Ca4RbKCs2Sb4 [I4mm, no. 107] was studied in PET-OMat-S (machine-learned potential), where its modulus of rigidity (Hill average) equals 8.49 GPa, its polycrystalline Young's modulus (Hill) equals 21.89 GPa, its highest Gamma-point phonon wavenumber of the calculated cell equals 215.4 cm-1, its energy relative to the composition-weighted average of CsRbCa2Sb2 and CsKCa2Sb2 in their P4mm forms equals 0.207 meV/atom, its ν_H equals 0.289 and its longitudinal acoustic velocity (polycrystalline average) equals 2.912 km/s.
SnCu5 [R32, no. 155] was studied in r²SCAN, where its volumetric mass density equals 9.196 g/cc, its average nearest-neighbour interatomic distance equals 2.603 Å, its lattice parameter a equals 4.593 Å, its length of lattice vector c equals 12.94 Å and its ⟨d_NN⟩ (Cu site, 12-fold coordination) equals 2.647 Å.
Within HSE, MgAs3P [Pc] is found to have a mean atomic volume of 22.5 Å3/atom.
AuK2As [Cmcm, no. 63] was studied in HSE (remark: doubtful), where its hole effective mass (harmonic mean over directions) equals 1.344 m0.
Within rigid-ion Morse (force field), BaLi2GeO4 [I-42m, no. 121] is found to have a mean atomic volume of 13.0 Å3/atom.
InTi3O [Cmmm, no. 65] was studied in GGA-PBEsol, where its bulk resistivity at room temperature equals 57.4 μΩ cm.
MoTaN2 [Pmn21, no. 31] was studied in PET-MAD-S 1.6 (machine-learned potential), where its bulk elastic modulus equals 252 GPa.
Within MS0, AlAg6Zn [P-6m2, no. 187] (fixed MgAg6Al cell) is found to have a N(E) within ~0.2 eV of E_F of 0.312 states/eV per atom.
Sn4Se3Te [Pmmm] was studied in GGA-PBEsol, where its calculated band gap equals 0.00 eV.
RhPb2 [Fm-3m] was studied in r²SCAN, where its lattice parameter a equals 6.614 Å, its volumetric mass density equals 11.87 g/cc, its average nearest-neighbour interatomic distance equals 2.864 Å and its average bond length from Pb to its 4 closest atoms equals 2.864 Å.
GeSi2 [I-4m2] (-1% biaxial strain in the (001) plane) was studied in PET-MAD-S 1.6 (machine-learned potential), where its mean atomic volume equals 20.7 Å3/atom.
Within DFT-LDA, Pb3ZnTe4 [R3m, no. 160] (remark: doubtful: it includes the strain energy of another functional's geometry) is found to have a formation energy from the elements of -0.13 eV/atom.